{"compound": "tetragonal Be3HgO4", "space_group": "I-42m, tetragonal", "method": "DFT-PBE", "atomic volume [Å³/atom]": 9}
{"compound": "monoclinic Mg2CdZnO4", "space_group": "Pm, monoclinic", "method": "DFT-PBE", "minimum optical phonon frequency ω_min at the Γ point (imaginary modes negative) [cm^-1]": 78.07}
{"compound": "B2 TiCu", "space_group": "Pm-3m, cubic", "method": "AM05", "magnetization M [μ_B/atom]": 0.1}
{"compound": "trigonal MnVP2", "space_group": "P-3m1, trigonal", "method": "DFT-PBEsol", "density of states within about 0.2 eV of the Fermi energy [states/eV per atom]": 0.733, "⟨vF⟩ [10⁵ m/s]": 2.501, "spin polarization near the Fermi level [%]": 9.78, "largest local magnetic moment (spin contribution) [μ_B]": 1.389}
{"compound": "cubic Ca2TiBiO6", "space_group": "Fm-3m, cubic", "method": "DFT-PBEsol", "calculated Eg [eV]": 0.0}
{"compound": "rock-salt SiC", "space_group": "Fm-3m, cubic", "system": "+2.4% [111] uniaxial strain", "method": "revPBE", "density of states within about 0.2 eV of the Fermi energy [states/eV per atom]": 0.156, "⟨vF⟩ [10⁵ m/s]": 5.381}
{"compound": "orthorhombic NbWCN", "space_group": "Pmn2_1, orthorhombic", "method": "DFT (LDA)", "formation enthalpy [eV atom⁻¹]": -0.8}
{"compound": "orthorhombic In4P3As", "space_group": "Amm2, orthorhombic", "method": "DFT-PBEsol", "longest As bond length in the first coordination shell [Å]": 2.612}
{"compound": "rhombohedral Li2Ta2O3Te3", "space_group": "R3, rhombohedral", "method": "DFT-PBE", "density of states within about 0.2 eV of the Fermi energy [states/eV per atom]": 0.434}
{"compound": "Al2PAs", "space_group": "P3m1", "system": "on the lattice of Ga2PAs", "method": "hybrid DFT (HSE06)", "calculated Eg [eV]": 2.5}
{"compound": "chalcopyrite CuGaSe2", "space_group": "I-42d", "experiment": "band gap = 1.7 eV (chalcopyrite)", "method": "hybrid DFT (HSE06)", "calculated smallest direct gap [eV]": 1.308}
{"compound": "monoclinic Mo2Re2S5Se3", "space_group": "Pm, monoclinic", "system": "+1.6% [010] uniaxial strain", "method": "PBE+D3(BJ)", "atomic volume [Å³/atom]": 18}